Computed values

CaSr2F6 (#71) by HSE06 -> calculated bandgap energy 9.07 eV
Al3AuSc4 (#123) by r2SCAN -> calculated bandgap energy 0.00 eV
mercury(II) molybdate (#88) by HSE06 -> calculated bandgap energy 3.03 eV
Ca3BN3 (#123) by r2SCAN -> calculated bandgap energy 0.91 eV
Ra8Sb4O17 (#8) by HSE06 -> calculated bandgap energy 3.06 eV
RuAsP (P2/m) by HSE06 -> calculated bandgap energy 0.68 eV; vs measured: RuAsP (phase not stated): band gap 0.8 eV
TiZrN (#59) by r2SCAN -> calculated bandgap energy 0.00 eV
AlInCdTe4 (#82) by HSE06 -> calculated bandgap energy 2.15 eV
V4CaO9 (#85) by HSE06 -> calculated bandgap energy 4.03 eV
Li2KAs (#59) by evGW0 -> calculated bandgap energy 2.04 eV
ZnC5PO3NH6Cl2 (#14) by G0W0 with spin-orbit coupling -> calculated bandgap energy 6.27 eV
NiGeP (P21/c) by r2SCAN -> calculated bandgap energy 0.00 eV
Sc12Ni5Bi (Immm) by HSE06 -> calculated bandgap energy 0.00 eV
LiPN2 (I-42d) by r2SCAN+rVV10 -> calculated bandgap energy 4.28 eV
(N2H6)(AsF3)F2 (Pnn2) by HSE06 -> calculated bandgap energy 7.01 eV
Pb2O3 (P21/c) by evGW0 -> calculated bandgap energy 2.30 eV